Sr<sub>3</sub>In<sub>2</sub>Sn<sub>2</sub> in Immm, orthorhombic, (1 0 0) surface plane, t<sub>film</sub> = 11.4 Å | DFT-r2SCAN | density of states within about 0.2 eV of the Fermi energy: 0.818 states/eV per atom
Pd<sub>5</sub>Zn<sub>6</sub> in C2/m, monoclinic, (1 1 0) surface plane, t<sub>film</sub> = 10.5 Å | HISS | density of states within about 0.2 eV of the Fermi energy: 0.257 states/eV per atom
Nb<sub>3</sub>N in Pnma, orthorhombic, (1 0 0) surface plane, t<sub>film</sub> = 5.5 Å | DFT-r2SCAN | density of states within about 0.2 eV of the Fermi energy: 0.524 states/eV per atom
La<sub>6</sub>RhCo<sub>2</sub> in P-31m, trigonal, (11-20) surface plane, t<sub>film</sub> = 10.4 Å | DFT-PBEsol | density of states within about 0.2 eV of the Fermi energy: 0.922 states/eV per atom
Ru3Ir in Imm2 | DFT (LDA) | density of states within about 0.2 eV of the Fermi energy: 0.817 states/eV per atom | mean Fermi velocity ⟨v<sub>F</sub>⟩: 5.798 10⁵ m/s
HfZr<sub>2</sub>Ga<sub>2</sub> in P4/mbm, tetragonal | optB88-vdW | density of states within about 0.2 eV of the Fermi energy: 1.117 states/eV per atom
Nb<sub>4</sub>CrN<sub>5</sub> in I4/m, tetragonal, (1 0 0) surface plane, t<sub>film</sub> = 3.4 Å | DFT-HSE06 | density of states within about 0.2 eV of the Fermi energy: 0.281 states/eV per atom | spin polarisation near the Fermi level: -33.59 %
MgCuP in P-62m, (10-10) surface, 5.4 Å film | r2SCAN+rVV10 (remark: doubtful) | density of states within about 0.2 eV of the Fermi energy: 0.262 states/eV per atom